Calculated properties

1. a-Al2O3 functionalized with OH at 7.2 groups/nm², surface Al atom (bonded to 5 O, and to O of the adsorbate; 2.0 Å below the adsorbate-free surface's top heavy atom) beside intact adsorbed Ti(OiPr)4, 0.45 nm⁻² coverage: r2SCAN+rVV10 (remark: one small patch, and a learned potential made the glass; the surface is metastable, as it has a lower form; a bond of the surface opens) minimum Al–O bond length 1.86 angstrom, largest bond length d(Al–O) 2.04 angstrom, Al–O bond length to the adsorbate 1.89 angstrom